First-principles data

compound & symmetry & case & theory & remark & result \\
\hline
hydroxylated monoclinic ZrO2(-111) with 4.5 bridging OH nm⁻² & - & reaction O-H* + MoO2Cl2 → O-MoO2Cl* + HCl at a full inhibitor layer of butanethiol (bound by BuSH + OH* → C4H9S* + H2O; 3.0 per nm²), supercell area of 1.33 nm² & rev-vdW-DF2//r2SCAN+rVV10 & not checked against measurements; the separated products may be too high & reaction energy including product desorption, relative to the separated reactants -0.34 eV \\
TiN & Fm-3m, cubic & Al impurity, rich limits from the elemental reference phases or the onset of spontaneous vacancy formation, neglecting secondary compound phases & optB86b-vdW on r2SCAN geometries & the same calculation in r2SCAN missed its lab check & activation energy for Ti-vacancy-mediated diffusion at equilibrium under Ti-rich conditions, referenced to the most stable site 6.20 eV; Ti-rich equilibrium activation enthalpy of diffusion via V_N, with its most stable site as the zero of energy 7.12 eV; N-rich equilibrium activation enthalpy of diffusion via V_Ti, with its most stable site as the zero of energy 3.69 eV; activation energy for N-vacancy-mediated diffusion at equilibrium under N-rich conditions, referenced to the most stable site 14.67 eV \\
Al(acac)(CH3)2 fragment (acac = acetylacetonate) on the Al/Ir-terminated IrAl(110) surface & - & acac: acetylacetonate & r2SCAN+rVV10//rev-vdW-DF2 & the same calculation in rev-vdW-DF2 missed its lab check on binding energies; a bond is so stretched that an adsorbate may be little more than its pieces & free energy of adsorption with harmonic vibrational contributions at 200 °C and 10 Pa -0.56 eV; free energy of adsorption with harmonic vibrational contributions at 300 °C and 10 Pa -0.19 eV; free energy of adsorption with harmonic vibrational contributions at 400 °C and 10 Pa 0.18 eV \\
H-passivated Si(100)-2×1 with each dimer atom bonded to one H & - & reaction Si-H* + HfCl4 → Si-HfCl3* + HCl, supercell area of 1.18 nm² & r2SCAN+rVV10 & this method missed its lab check on barriers & activation barrier relative to the adsorbed state 1.70 eV; transition-state energy relative to the separated reactants 1.24 eV \\
amorphous In-Ga-Zn oxide (In:Ga:Zn = 2:1:3) & - & In atom (bonded to 7 O at 2.12 to 2.52 Å), defect-free, quenched sample 1 & DFT (r2SCAN) & such values missed their lab check, which had only other elements; a learned potential made the glass & ¹¹⁵In nuclear quadrupole coupling constant (C_Q) 183 MHz; ηQ 0.89 \\
transfer of an acetylacetonate ligand from Ir(acac)(CO)* to the Ir(111) surface, leaving Ir(CO)* & - & acac: acetylacetonate & harmonic transition-state theory on optB88-vdW//rev-vdW-DF2 & the same calculation in rev-vdW-DF2 missed its lab check on barriers; the saddle has no imaginary mode on a rigid slab & log10 kf(200 °C) in s⁻¹ 4.4; log10 kf(300 °C) in s⁻¹ 5.8; log10 kf(400 °C) in s⁻¹ 6.8; log10 of the reverse rate coefficient in s⁻¹ per surface site at 300 °C, for unit coverages of the reacting species 10.5 \\
a-InGaZnO4 obtained at a quenching rate of 3 K ps⁻¹ & - & O atom (bonded to 3 In and 1 Zn; 3.05 Å from the defect) at an O vacancy holding one H (charge -1; as H on metal; the missing O was bonded to 2 In and 1 Zn; nearest metals In at 1.8 Å, In at 1.8 Å, Zn at 2.0 Å, Ga at 3.0 Å and Ga at 3.4 Å) & DFT (r2SCAN) & not checked against measurements; a learned potential made the glass; metals trap two of the electrons, and in HSE06 such forms are almost never as stable as charge +1; without the cell's charged background, about 0.2 eV higher per unit of positive charge; with the core hole its sign may differ & O 1s BE shift (initial state only) vs. mean O BE of the defect-free film -0.17 eV; O 1s BE shift (initial state only, same atom, defective minus pristine) 0.16 eV \\
Hf0.5Zr0.5O2 in the tetragonal P42/nmc phase with 6.25% aluminum and 6.25% tantalum substitution on the cation sublattice & - & Hf14Zr14Al2Ta2O64 SQS supercell, one configuration, matched to the polar phase's (001) plane at +2% biaxial strain, own lowest-energy orientation & DFT (r2SCAN) & not checked against measurements; the tetragonal cell is distorted, and is tetragonal only on average & smallest of the three pseudocubic lattice parameters 5.035 Å; pseudocubic lattice parameter bpc, with apc ≤ bpc ≤ cpc 5.110 Å; largest of the three pseudocubic cell lengths 5.379 Å \\
interstitial H in amorphous In-Ga-Zn oxide (In:Ga:Zn = 1:1:2) & - & - & r2SCAN + transition-state theory & a learned potential made the glass; the activation energy is too high, to judge by measurements & sample-to-sample σ of the diffusion activation energy Ea(D), charge +1, temperature range 100–400 °C 0.15 eV \\
Zr segregated to the coincidence interface between Mo(001) and TiN(001) & - & solute on an Mo site, 2.9 Å from the interface, 0.79 nm²/solute, 8:9 matched surface cells, rotated 45°, TiN strained by -0.7%/-0.7% & DFT (r2SCAN) & not checked against measurements; an idealized interface, with no sites tried inside the TiN & energy of the segregated solute minus that of the solute on a substitutional site in bulk Mo -0.14 eV \\
amorphous 1:3:2 indium-gallium-zinc oxide & - & Ga atom (bonded to 4 O; 3.16 Å from the defect) at an O vacancy holding one H (charge +1; as H on metal; the missing O was bonded to 2 In and 1 Ga; nearest metals Ga at 1.8 Å, In at 2.1 Å, In at 2.2 Å, Ga at 3.1 Å and Ga at 3.2 Å) & DFT (r2SCAN) & such values missed their lab check; a learned potential made the glass & ⁷¹Ga quadrupole coupling constant (C_Q) 17.6 MHz; ηQ 0.86 \\
gas-phase reaction GeCl4(NH2Me) → GeCl4 + MeNH2 & - & - & r2SCAN-D4//PBE0-D3(BJ) & not checked against measurements & ΔH_diss(298 K) of the bond 35.2 kJ mol⁻¹ \\
Lu5Au2Te2 & Cmce & r2SCAN structure, axes b < c < a & r2SCAN+SOC + Boltzmann transport with a constant mean free path & the same calculation in r2SCAN missed its lab check; without dispersion, so weakly bound layers or chains may lie too far apart; so anisotropic that a polycrystal's value can lie far from the mean & ordinary low-field Hall coefficient RH for B ∥ a at 295 K (negative for electrons) 3.82 ×10⁻¹⁰ m³/C; 295 K ordinary Hall coeff. (low field, B along b, − for electrons, + for holes) -21.9 ×10⁻¹⁰ m³/C; low-field ordinary RH (295 K, H ∥ c) 3.09 ×10⁻¹⁰ m³/C; directionally averaged low-field Hall coefficient R0 at T = 295 K -4.98 ×10⁻¹⁰ m³/C \\
gas-phase reaction SiH2F2 → SiHF2 + H & - & - & r2SCAN+rVV10//PBE0-D3(BJ) & not checked against measurements & heat of reaction, ΔH, at 298 K 381.9 kJ mol⁻¹ \\
the reaction CH3C(C)CC(CH3)CHO* → CH3C(C)CC(CH3)CO* + H* on Ru(10-11) & - & - & optB88-vdW//rev-vdW-DF2 & the same calculation in rev-vdW-DF2 missed its lab check & activation barrier relative to the adsorbed reactant 0.18 eV \\
gaseous FeCp(SiH3)(CO) & - & name: carbonyl(cyclopentadienyl)(silyl)iron & ωB97M-V//ωB97X-D3(BJ) & - & Fe(3d) character of the attached electron's orbital at the anion's equilibrium geometry 88 %; C(2p) character of the attached electron's orbital at the anion's equilibrium geometry 6 %; RMS radius of the excess-electron orbital in the relaxed anion 1.1 Å \\